Calculated properties

## amorphous InGaZnO₄ cooled from the melt at 270 K/ps, O atom (bonded to 2 In and 1 Zn; to 2 In and 2 Zn without the defect; 3.41 Å from the defect) at an O vacancy holding two H (charge +2; as one H on metal and a hydroxyl; the missing O was bonded to 1 In, 1 Ga and 2 Zn; nearest metals Ga at 1.8 Å, Zn at 2.1 Å, In at 2.3 Å, Zn at 2.5 Å and Zn at 3.3 Å)
HSE06 on r2SCAN geometries results
remark: such values missed their lab check; a learned potential made the glass
¹⁷O quadrupole coupling C_Q (eQV_zz/h): 4.73 MHz